compound & symmetry & system & method & result \\
\hline
Mo3VS6Se2 & P3m1 & neutral S vacancy (site 3 of 6), 36-atom cell & vdW-DF2 & density of states within about 0.4 eV of the Fermi level 0.232 states/eV per atom; spin polarisation near the Fermi level -22.84 %; net spin moment of the cell 2.382 μB; largest spin moment on one atom 0.756 μB \\
hexagonal Rh3 W1 & P6$_{3}$/mmc & calcium dopant on a tungsten site (CaW), 1 in every 6 substituted & HSE06 & density of states within about 0.4 eV of the Fermi level 0.529 states/eV per atom \\
Au4In3Sn2Sb & P3m1 & neutral Sn vacancy (4-fold site), 30-atom cell & optB88-vdW & density of states within about 0.4 eV of the Fermi level 0.392 states/eV per atom \\
orthorhombic B4 V1 W1 & Pmmm & - & r2SCAN-L & density of states within about 0.4 eV of the Fermi level 0.484 states/eV per atom \\